Formula  System  Method  Result
Al_Mo at the (112)[1-10] STGB in C11b MoSi2  GB solute coverage = 2.44 atoms nm⁻²  r2SCAN  minimum Al-Si internuclear distance 2.65 Å; solute-induced expansion normal to the boundary (relative to the clean boundary) 0.13 Å
Al-for-Ti substitution at the (113) twin boundary of C54-TiSi2  areal solute density 2.79 atoms/nm², lattice parameters ordered a < b < c  r2SCAN  minimum Al-Si internuclear distance 2.52 Å; minimum Al-Ti internuclear distance 3.04 Å; net atomic charge of the Al solute from Bader analysis 1.77 e; solute-induced expansion normal to the boundary (relative to the clean boundary) 0.08 Å